DFT results

## trigonal Li2TeF6 (P-31m), P-31m order with 33% unlike pairs
WC results
remark: doubtful: it includes the strain energy of another functional's geometry
formation energy per atom: -1.97 eV/atom

## rhombohedral ScGe2BiSe5 (R3m)
r²SCAN+rVV10 results
formation energy per atom: -0.71 eV/atom